Simulation summary

LiMnVO5 (R32) was studied in r2SCAN+U, where its largest atomic moment equals 2.57 μB, its magnetisation equals 0.00 T and its lead of parallel spins over the best other order equals -27.5 meV per magnetic atom.

Within r2SCAN+U+rVV10, orthorhombic AlCrF₅ (Immm) (remark: the magnetic order is undecided) is found to have a largest atomic moment of 3.11 μB, a magnetisation of 0.56 T and a lead of parallel spins over the best other order of 0.0 meV per magnetic atom.

Within r2SCAN+rVV10, orthorhombic RbAlMoI₇ (Cmc2₁) is found to have a largest atomic moment of 2.15 μB, a magnetisation of 0.00 T and a lead of parallel spins over the best other order of -214 meV per magnetic atom.

LiCo2Pd4Cu (R-3m) was studied in r2SCAN, where its largest atomic moment equals 2.25 μB, its magnetisation equals 0.55 T, its size of the spin polarisation at Fermi level equals 73 % and its lead of parallel spins over the best other order equals 18 meV per magnetic atom.